Q: What does r2SCAN+rVV10 give for a V_Ni^{×} center (next to 9 Ni and 1 P) in LaNi8P2 (space group C2/m, monoclinic) (33-atom simulation cell)?
A: The density of states within about 0.4 eV of the Fermi level is 0.712 states/eV per atom.

Task: estimate the hybrid DFT (HSE06) result for Y6C2NTe3 (space group C2/m, monoclinic).
Answer: density of states within about 0.4 eV of the Fermi level 0.213 states/eV per atom